First-principles data

rhombohedral AcNaPo2 (R-3m); PET-MAD-S 1.6 (machine-learned potential); c44 10.90 GPa; Poisson's ratio (Voigt–Reuss–Hill average) 0.265; v_L (polycrystal) 2.281 km/s; polycrystalline shear wave velocity 1.290 km/s; θ_D from elastic constants 126.5 K
BaPtGa (P4/nmm); SevenNet-l3i5 (machine-learned potential); c44 16.53 GPa; Poisson's ratio (Voigt–Reuss–Hill average) 0.399; v_L (polycrystal) 2.897 km/s; polycrystalline shear wave velocity 1.186 km/s; θ_D from elastic constants 136.1 K
BaSn2Te3 (P-3m1); PET-OMat-S (machine-learned potential); c44 31.98 GPa; Poisson's ratio (Voigt–Reuss–Hill average) 0.262; v_L (polycrystal) 3.265 km/s; polycrystalline shear wave velocity 1.853 km/s; θ_D from elastic constants 184.4 K
hexagonal Ba3Na3AsSb2 (P-62m); PET-MAD-S 1.6 (machine-learned potential); c44 23.60 GPa; Poisson's ratio (Voigt–Reuss–Hill average) 0.219; v_L (polycrystal) 3.545 km/s; polycrystalline shear wave velocity 2.127 km/s; θ_D from elastic constants 216.5 K